Computed values

Crystal & Space group & System & Method & Remark & Result \\
\hline
InGa$_{7}$Sb$_{8}$ & Fmm2 & Al replacing Ga (site 3 of 3), x_Al = 14.3% & vdW-DF3-opt2 & - & calculated gap between filled and empty levels 0.000 eV \\
Cd$_{2}$HgS$_{3}$ & Cm & Se replacing S (site 2 of 6), 1 in every 18 substituted & DFT-LDA & doubtful: it includes the strain energy of another functional's geometry & substitution energy 0.28 eV \\
LaPt$_{2}$Zn$_{2}$ & I4/mmm & (100) facet, 4.0 Å thick & DFT (PBEsol) & - & work function 3.81 eV \\
ReMo$_{2}$WSe$_{8}$ & Pm & - & TM & doubtful: it includes the strain energy of another functional's geometry & energy of formation -0.54 eV per atom \\
RuCoCu2Al6 & P3m1 & - & DFT (PBEsol) & - & volume 14.4 Å³ per atom \\
Ga$_{5}$NPAs$_{3}$ & Cm & (010) facet, 7.6 Å thick & HSEsol & - & electron affinity 3.61 eV \\
Ga$_{5}$Ge & Cmmm & - & DFT (PBEsol) & - & volume 17.9 Å³ per atom \\
K$_{4}$H$_{4}$Se$_{2}$Mo$_{5}$O$_{23}$ & C2 & F replacing O (site 1 of 24), 1 in every 46 substituted & rev-vdW-DF2 & - & net spin moment of the cell 1 μB; largest spin moment on one atom 0.744 μB \\
alpha-TcCl$_{3}$ & - & Fe replacing Tc, 1 in every 6 substituted & HSE06+D3(BJ) & doubtful: it includes the strain energy of another functional's geometry & substitution energy -0.05 eV \\
PdAu5In2 & Pbam & - & BEEF-vdW & - & density of states within about 0.4 eV of the Fermi level 0.351 states/eV per atom \\
Nb$_{3}$In & Pm-3n & Zn replacing Nb, 1 in every 24 substituted & PET-OMAD-S (machine-learned potential) & - & substitution energy 0.10 eV \\
Ga$_{4}$PAsSb$_{2}$ & Amm2 & neutral P interstitial, 32 atoms/cell & DFT (PBEsol) & doubtful: the moment doesn't fit the electron count, so bands are partly filled on this k-mesh & net spin moment of the cell 0.770 μB; largest spin moment on one atom 0.140 μB \\